First-principles data

Task: estimate the WC result for neutral V_Sn in SnGe5 (P-3m1, #164) (periodic cell with 36 atoms).
Answer: D(E) averaged from about 0.4 eV below to about 0.4 eV above EF 0.193 states/eV per atom

Q: What does HSE06 give for Ni_Cu (next to 4 Au, 4 Cu and 4 Zn) in Au2Cu3Zn3 (Pmmm, #47) (1 out of 12)?
A: The D(E) averaged from about 0.4 eV below to about 0.4 eV above EF is 0.238 states/eV per atom.